Simulation summary

Compound	Space group	Theory	Result	measured
tetragonal barium strontium titanium oxide (Ba₂SrTi₂O₇)	I4/mmm, tetragonal	r²SCAN	depth of the self-trapped hole's level 1.39 eV; hole self-trapping energy 0.47 eV	-
orthorhombic Ce-Mn-Sn compound Ce₃Mn₄Sn₄	Immm, orthorhombic	r²SCAN	volume 24.0 Å³ per atom	-
CoHF3	P21/c	r2SCAN+rVV10	net magnetic moment 0.00 μB per atom	-
monoclinic thallium tin sulfide (Tl₂Sn₂S₅)	C2/c, monoclinic	HSE06	calculated least direct gap 2.19 eV; calculated band gap with spin-orbit coupling 2.10 eV	band gap = 1.17 eV